DFT results

Within transition-state theory on rev-vdW-DF2//r2SCAN+rVV10, the reaction O-H* + Hf(NMe2)4 → O-Hf(NMe2)3* + HNMe2 (Hf(NMe2)4 = tetrakis(dimethylamido)hafnium) at a full inhibitor layer of butyl(dimethylamino)dimethylsilane (bound by SiMe2(nBu)(NMe2) + H* → SiC6H15* + C2H7N; 2.5 per nm²), less one molecule per cell, on non-crystalline HfO2 with 6.7 surface OH groups per square nanometer (in-plane cell area 1.19 nm², pressure of the gas 10 Pa) (remark: not checked against measurements; one patch of a glass that a learned potential made; with estimated vibrations) is found to have a log10(r_net / s⁻¹) per site at 150 °C, competing reactions neglected of -2.8, a log10(r_net / s⁻¹) per site at 250 °C, competing reactions neglected of -3.5 and a log10(r_net / s⁻¹) per site at 350 °C, competing reactions neglected of -4.0.

The reaction [C4H9S]* + HfCl4 → Cl* + [C4H9S]HfCl3 at a full inhibitor layer of butanethiol (bound by BuSH → C4H9S* + ½ H2; 5.9 per nm²) on bare Cu(100) (1.01 nm² cell) was studied in optB88-vdW//r2SCAN+rVV10 (remark: not checked against measurements), where its overall energy change of reaction from isolated reactants to isolated products equals 0.78 eV.